{"compound": "Zr3N2O3", "space_group": "Cmc2_1", "method": "DFT (r2SCAN)", "calculated band gap [eV]": 3.23}
{"compound": "ordered Mg0.25Cd0.25Zn0.5O", "space_group": "Pm", "system": "(100) biaxial strain, ε = +3%", "method": "HSE06@PBE", "calculated band gap [eV]": 2.34}
{"compound": "TiHfCN", "space_group": "P4/mmm", "system": "-1.6% biaxial strain in the (100) plane", "method": "DFT (PBEsol)", "calculated band gap [eV]": 0.00}
{"compound": "PtRhCo2", "space_group": "P2/m", "method": "DFT (PBE)", "calculated band gap [eV]": 0.00}
{"compound": "Ge3P4", "space_group": "I-43d", "method": "mBJ", "remark": "doubtful: so small a gap may close between the k-points", "calculated band gap [eV]": 0.02}
{"compound": "ZrPtS2Se2", "system": "2D form, +0.8% equibiaxial in-plane strain", "method": "HSE06@PBE", "calculated band gap [eV]": 1.30}
{"compound": "rock-salt AgCl", "system": "(111) biaxial strain, ε = +0.8%", "method": "B3LYP", "calculated band gap [eV]": 2.71, "measured": "unstrained AgCl (NaCl structure, Fm-3m): band gap 3.25 eV (indirect, at low temperature)"}
{"compound": "ordered W0.5Mo0.5O3", "space_group": "Pm", "system": "+2.25% shear deformation between [100] and [010]", "method": "HSE06@PBE", "calculated band gap [eV]": 2.96}